monoclinic HfO2 in P21/c, Y_Hf-Sn_Hf associate, charge 0, spin 1/2, about C1 symmetry, nucleus: O with 3 Hf at 2.04 to 2.13 Å, 2.77 Å from the atom with the most spin / r2SCAN on HSE06 geometries / quadrupole coupling eQVzz/h of ¹⁷O 0.62 MHz / net spin on the atom (in its Voronoi cell) 0.029 electrons
theta-Al2O3, H_i-V_Al associate, charge -1, spin 1/2, on the Al site with 4 O at a mean 1.77 Å, about Cs symmetry, nucleus: O with 2 Al at 1.89 to 1.90 Å, with the most spin / r2SCAN on HSE06 geometries / quadrupole coupling eQVzz/h of ¹⁷O -14.6 MHz / net spin on the atom (in its Voronoi cell) 0.852 electrons